First-principles data

DFT (r2SCAN) predicts that the (102) face of In2GeSe (I-42d) has a γ_surf of 0.5 J m⁻². DFT (r2SCAN) predicts that the (001) surface of PrMnRhSi2 (I-4m2) has a γ_surf of 1.7 J m⁻². DFT (r2SCAN) gives the (01-12) face of ZrNb7 (R-3m) a γ_surf of 2.1 J m⁻². DFT (r2SCAN) predicts that the (001) surface of Sr2La2O5 (Cmce) has a γ_surf of 1.0 J m⁻². DFT (r2SCAN) predicts that the (201) face of Nb3B2 (P4/mbm) has a γ_surf of 3.0 J m⁻². DFT (r2SCAN) predicts that the (001) surface of ScFe6Ga6 (Immm) has a γ_surf of 1.7 J m⁻². DFT (r2SCAN) gives the (211) face of chalcopyrite zinc germanium arsenide a γ_surf of 0.8 J m⁻². r2SCAN+rVV10 predicts that the (10-11) face of Cs3NbCl8 (P6_3mc) (remark: perhaps lowered by a distortion) has a γ_surf of 0.2 J m⁻².